[GGA-PBEsol] MnFe5Co2 in I4/mmm: V/N = 10.9 Å³ per atom
[HSE] CdMgTe3Zn in #186: V/N = 32.6 Å³ per atom
[r²SCAN] Al2Ga6N5Sb3 in #160: V/N = 17.1 Å³ per atom
[r²SCAN] Co4Ta in #87: formation energy = -0.04 eV per atom
[HSE] Ca2MgSe7Si2 in #113: lowest photon energy hν with α ≥ 10 μm⁻¹ = 4.078 eV, R(589 nm) = 16.50 %, RI at 589 nm = 2.368, 589 nm extinction coefficient = 0.000, RI at 193 nm = 2.370, 193 nm extinction coefficient = 1.664
[GGA-PBEsol] Cu5MoNb6 in #71: electronic DOS in a window of about ±0.4 eV centered on the Fermi energy = 0.792 states/eV per atom
[r²SCAN] Hf2Si in #140: V/N = 18.5 Å³ per atom
[rev-vdW-DF2] PbBiTe3 in P21/m, on the lattice of GeBiTe3: electronic DOS in a window of about ±0.2 eV centered on the Fermi energy = 0.505 states/eV per atom
[PET-MAD-S 1.6 (machine-learned potential)] B2GeMgO6 in #148, P = 8 GPa: V/N = 8.3 Å³ per atom
[HSE06+D3] F4Ge in #217, P = 1 GPa: lowest photon energy hν with α ≥ 10 μm⁻¹ = 8.497 eV, R(589 nm) = 2.156 %, RI at 589 nm = 1.344, 589 nm extinction coefficient = 0.000, RI at 193 nm = 1.418, 193 nm extinction coefficient = 0.000
[r2SCAN+D3(BJ)] S2Zr in #187: density = 3.703 g/cm3, average distance from each atom to its closest neighbor = 2.582 angstrom, unit-cell parameter a = 3.560 angstrom, cell parameter along the c axis = 19.04 angstrom, ⟨d⟩ from the Zr site to its 6 NNs = 2.582 angstrom [experiment: S2Zr (phase not stated): density 3.87 g/cm³ (hexagonal)]
[SevenNet-0 (machine-learned potential)] Pt3Ru5 in #12: formation energy = 0.03 eV per atom
[GGA-PBEsol] BGaN2 in #160: shear modulus (VRH average) = 129.3 GPa, Young's modulus (Voigt–Reuss–Hill average) = 330.3 GPa, elastic tensor component C11 = 386.6 GPa, elastic tensor component C12 = 182.8 GPa, elastic tensor component C13 = 111.6 GPa
[HSE] C5MoSn4 in #156: electronic DOS in a window of about ±0.2 eV centered on the Fermi energy = 0.101 states/eV per atom
[SevenNet-0 (machine-learned potential)] AsIn8N2P3Sb2 in #5: shear modulus (VRH average) = 14.38 GPa, Young's modulus (Voigt–Reuss–Hill average) = 39.64 GPa, Poisson's ratio (Hill) = 0.378, Vickers hardness HV from an empirical formula = 2.172 GPa, polycrystalline longitudinal elastic wave velocity vl = 3.683 km/s, polycrystalline transverse sound velocity = 1.632 km/s
[LDA] SrCu2O2 in I41/amd, +0.75% uniaxial strain along [110] (remark: doubtful: the differences between the cells may be largely numerical noise or rounding): average electron effective mass = 1.16 m0